| compound | space group | system | functional | remark | κL reduction at room temperature [%] | increase in thermal resistivity at room temperature [m K/kW] |
|---|---|---|---|---|---|---|
| 4H-silicon carbide | P6_3mc | silicon monovacancy (V_Si), 4H, hex. Si site, net charge +2, 1E+20 defects/cc, excl. free-carrier scattering, orientation avg. | PBEsol (partly with r2SCAN force constants) + T-matrix and Boltzmann transport | the same calculation in r2SCAN missed its lab check on dopants that give free carriers; the defect's scattering is probably a little low; the change in the bonds probably reaches beyond the atoms calculated; from a small supercell, whose images affect the defect strongly; a lower structure may have been missed; this charge state may not be the stable one; sensitive to a small gap between the defect's levels | 70 | 5.5 |